Simulation summary

Task: estimate the r²SCAN result for NiIr2Mo3Si3 in P3m1.
Answer: ΔEf 0.0 eV/atom

Q: What does r²SCAN+rVV10 give for TaTi2Si3C6 in P3m1 (remark: doubtful: it includes the strain energy of another functional's geometry)?
A: The ΔEf is -0.1 eV/atom.

Task: estimate the GGA-PBEsol result for InW3O9 in P6mm.
Answer: ΔEf -2.1 eV/atom

Q: What does r²SCAN give for Sn3Mg3Se2Te4 in C2/m (remark: doubtful: it includes the strain energy of another functional's geometry)?
A: The ΔEf is -0.7 eV/atom.